When tetragonal Ba2CuZn3Ge4 (P-4m2, No. 115) is calculated with r²SCAN, the ⟨ε_2^inter⟩ (800–2500 nm) is 27.